Calculated properties

Q: What does DFT (r2SCAN) give for BaRh2Ge2 (space group I4/mmm)?
A: The unit-cell parameter a is 4.187 Å and the lattice parameter c is 12.19 Å.

Q: What does DFT (PBEsol) give for RbMnSe$_2$ (space group I-4m2)?
A: The unit-cell parameter a is 3.936 Å, the lattice parameter c is 13.86 Å, the theoretical density is 4.615 g/cm³, the average distance from each atom to its closest neighbor is 2.670 Å and the smallest interatomic separation is 2.399 Å.

Task: estimate the DFT (PBEsol) result for Cs$_2$MgFeC$_6$N$_6$ (space group Fm-3m).
Answer: unit-cell parameter a 10.34 Å

Task: estimate the hybrid DFT (HSE06) result for palladium at the aluminum position in β-Al$_2$TiO$_5$ (doped with 25% palladium).
Answer: unit-cell parameter a 3.698 Å, b 9.428 Å, lattice parameter c 9.795 Å, average of the 6 shortest interatomic distances from the doping site 2.064 Å and change in average atomic volume 5.630 %

Q: What does DFT (r2SCAN) give for lead at the vanadium position in C15 TaV$_2$ (space group Fd-3m) (on 1 of 16 sublattice sites)?
A: The unit-cell parameter a is 7.178 Å, the average of the 6 shortest interatomic distances from the doping site is 2.662 Å and the change in average atomic volume is 2.933 %.

Task: estimate the DFT (r2SCAN) result for hafnium at the titanium position in ZrTi$_6$Sb$_6$ (space group P6/mmm) (on 1 of 12 sublattice sites).
Answer: unit-cell parameter a 5.703 Å, lattice parameter c 9.338 Å, average of the 10 shortest interatomic distances from the doping site 2.890 Å and change in average atomic volume 1.328 %

Task: estimate the DFT (r2SCAN) result for Pb2SeTe (space group C2/m).
Answer: unit-cell parameter a 7.771 Å, b 13.53 Å and lattice parameter c 7.783 Å

Task: estimate the hybrid DFT (HSE06) result for Se on the S site in Ag2BeGeS4 (space group I-4, #82) (12.5% Se).
Answer: unit-cell parameter a 5.709 Å, lattice parameter c 9.945 Å, average of the 4 shortest interatomic distances from the doping site 2.473 Å and change in average atomic volume 1.923 %

Q: What does DFT (PBEsol) give for germanium at the arsenic position (site 4 of 4) in In$_7$GaAs$_8$ (space group P2) (on 1 of 16 sublattice sites)?
A: The unit-cell parameter a is 8.542 Å, the b is 6.032 Å, the lattice parameter c is 9.576 Å, the average of the 4 shortest interatomic distances from the doping site is 2.567 Å and the change in average atomic volume is 0.004 %.

Task: estimate the DFT (r2SCAN) result for Sr$_3$MgP (space group Pm-3m).
Answer: unit-cell parameter a 5.919 Å

Task: estimate the DFT (PBEsol) result for Sc$_3$Al$_3$SiN$_5$ (space group Cm) (pair in the close arrangement).
Answer: unit-cell parameter a 11.20 Å, b 6.326 Å, lattice parameter c 9.997 Å and shortest Si···Si pair distance d$_{min}$ 2.312 Å

Q: What does DFT (r2SCAN) give for CaHf$_2$Ni$_9$ (space group R-3m)?
A: The unit-cell parameter a is 4.851 Å and the lattice parameter c is 23.41 Å.

Task: estimate the DFT (r2SCAN) result for antimony at the niobium position (next to 3 C) in Nb$_4$Al$_2$CN (space group P-3m1) (doped with 6.25% antimony).
Answer: unit-cell parameter a 3.046 Å, lattice parameter c 14.41 Å, average of the 3 shortest interatomic distances from the doping site 2.678 Å and change in average atomic volume 1.769 %

Task: estimate the DFT (PBEsol) result for La$_2$Pd$_2$Pt$_2$AgGa$_3$ (space group I2$_1$2$_1$2$_1$) (remark: doubtful: the k-mesh, or the interpolation on it, may be too coarse).
Answer: unit-cell parameter a 5.855 Å, b 5.856 Å and lattice parameter c 22.48 Å

Q: What does DFT (PBEsol) give for NaCdPS$_4$ (space group I-4)?
A: The unit-cell parameter a is 6.372 Å, the lattice parameter c is 9.008 Å, the theoretical density is 2.675 g/cm³, the average distance from each atom to its closest neighbor is 2.215 Å and the smallest interatomic separation is 2.052 Å.

Task: estimate the DFT (PBEsol) result for hafnium at the tantalum position in TaCo$_2$ (space group Fd-3m) (on 1 of 8 sublattice sites).
Answer: unit-cell parameter a 6.661 Å, average of the 16 shortest interatomic distances from the doping site 2.817 Å and change in average atomic volume 0.803 %

Q: What does DFT (r2SCAN) give for B substituting for C (next to 3 Mo and 3 Ta) in Ta2Mo5C3N4 (space group P-6m2) (11.1% B)?
A: The unit-cell parameter a is 2.923 Å, the lattice parameter c is 19.92 Å, the average of the 6 shortest interatomic distances from the doping site is 2.249 Å and the change in average atomic volume is 0.438 %.

Q: What does DFT (r2SCAN) give for silver at the cadmium position in cubic perovskite RbCdF$_3$ (on 1 of 7 sublattice sites)?
A: The unit-cell parameter a is 4.421 Å, the average of the 6 shortest interatomic distances from the doping site is 2.211 Å and the change in average atomic volume is -0.464 %.

Task: estimate the hybrid DFT (HSE06) result for CdHgTe$_2$ (space group Fdd2).
Answer: unit-cell parameter a 9.277 Å, b 9.279 Å, lattice parameter c 13.14 Å, theoretical density 6.670 g/cm³, average distance from each atom to its closest neighbor 2.842 Å and mean separation ⟨d⟩ between tellurium and its 4 closest neighbors 2.843 Å

Q: What does hybrid DFT (HSE06) give for Fr2ScInCl6 (space group Fm-3m)?
A: The unit-cell parameter a is 11.14 Å, the theoretical density is 3.927 g/cm³, the average distance from each atom to its closest neighbor is 2.845 Å and the smallest interatomic separation is 2.496 Å.

Q: What does DFT (r2SCAN) give for aluminum at the zinc position (site 3 of 5) in Hg$_2$Zn$_5$Te$_7$ (space group Cm) (doped with 20% aluminum)?
A: The unit-cell parameter a is 14.66 Å, the b is 4.510 Å, the lattice parameter c is 13.30 Å, the average of the 4 shortest interatomic distances from the doping site is 2.675 Å and the change in average atomic volume is 2.886 %.

Task: estimate the DFT (r2SCAN) result for selenium at the nitrogen position in SrHN (space group Cmcm) (on 1 of 16 sublattice sites).
Answer: unit-cell parameter a 5.293 Å, b 6.470 Å, lattice parameter c 5.519 Å, average distance from the dopant site to its nearest neighbor 2.690 Å and change in average atomic volume 5.064 %

Task: estimate the DFT (r2SCAN) result for MoSi$_2$C$_3$ (space group P6$_3$mc).
Answer: unit-cell parameter a 3.097 Å and lattice parameter c 16.15 Å

Q: What does DFT (r2SCAN) give for gold at the zinc position in Ir$_3$Zn$_2$ (space group R-3m) (on 1 of 14 sublattice sites)?
A: The unit-cell parameter a is 2.745 Å, the lattice parameter c is 32.23 Å, the average of the 12 shortest interatomic distances from the doping site is 2.737 Å and the change in average atomic volume is 0.819 %.